| Compound | Space group | System | experiment | Method | Remark | Result |
|---|---|---|---|---|---|---|
| VTiHfN₃ | P3m1, trigonal | - | - | PBE | - | DOS within ~0.4 eV of E_F 0.526 states/eV per atom |
| AgMgSb | F4̄3m, cubic | substitutional S impurity at the Sb site, 1/8 substitution | - | LDA+SOC | - | DOS within ~0.4 eV of E_F 0.198 states/eV per atom |
| 211 MAX phase AlZr₂C | - | neutral vacant Al site, simulation box of 32 atoms | - | r2SCAN | - | DOS within ~0.4 eV of E_F 0.402 states/eV per atom |
| Cu₃Mn₉CN₂ | P3̄m1, trigonal | - | - | r2SCAN | - | DOS within ~0.4 eV of E_F 0.458 states/eV per atom; near-E_F spin polarization 14.10 %; largest atomic spin magnetic moment 3.237 μ_B |
| Zn₂Pt | Fm3̄m, cubic | neutral vacant Pt site, simulation box of 24 atoms | - | r2SCAN | - | DOS within ~0.4 eV of E_F 0.317 states/eV per atom |
| Au₅CuNi₆ | Pmm2, orthorhombic | - | - | LDA | - | DOS within ~0.4 eV of E_F 1.036 states/eV per atom; largest atomic spin magnetic moment 0.285 μ_B |
| Sc₃ThAs₄ | Pm3̄m, cubic | - | - | r²SCAN+rVV10 | - | DOS within ~0.4 eV of E_F 0.281 states/eV per atom |
| Mo₃NbSe₈ | Pmm2, orthorhombic | - | - | PBE | doubtful | DOS within ~0.4 eV of E_F 0.280 states/eV per atom |
| Heusler GaMnCo₂ | - | - | ordered moment = 3 μB (L21, for Mn) | r2SCAN | - | DOS within ~0.4 eV of E_F 0.663 states/eV per atom; near-E_F spin polarization 15.30 %; largest atomic spin magnetic moment 2.947 μ_B |
| hcp Re | - | neutral H at an interstitial site, simulation box of 48 atoms | - | rev-vdW-DF2 | - | DOS within ~0.4 eV of E_F 0.778 states/eV per atom |
| CoFeO₄ | - | substitutional Cu impurity at the Fe site in a sheet, 1/6 substitution | - | LDA | - | DOS within ~0.4 eV of E_F 0.710 states/eV per atom; near-E_F spin polarization -51.53 %; net spin magnetic moment per cell 14.97 μ_B; largest atomic spin magnetic moment 1.755 μ_B |
| W₃TaS₆Te₂ | P3m1, trigonal | substitutional Sb impurity at the Te site (9-fold site), 1/6 substitution | - | PBE+D3(BJ) | - | DOS within ~0.4 eV of E_F 0.188 states/eV per atom |